Calculated properties

1. C14H9ClN4O2 [P21]: hybrid DFT (HSE06) calculated band gap 3.01 eV
2. TiNb2Si2 [P4/mbm]: DFT (r2SCAN) Ti 3d PDOS per atom integrated over occupied states 2.8, mean energy of the filled titanium 3d states measured from the Fermi level -1.88 eV, Nb 4d PDOS per atom integrated over occupied states 4.5, mean energy of the filled niobium 4d states measured from the Fermi level -2.66 eV, Si 3p PDOS per atom integrated over occupied states 2.8, mean energy of the filled silicon 3p states measured from the Fermi level -3.98 eV